First-principles data

SevenNet-l3i5+D3(BJ) (machine-learned potential) run on KNbSe3 (space group R3m) (remark: without LO-TO splitting) finished: top optical phonon = 263 cm⁻¹
r²SCAN run on Pd2Pt (space group I4/mmm, no. 139) (remark: without LO-TO splitting) finished: top optical phonon = 195 cm⁻¹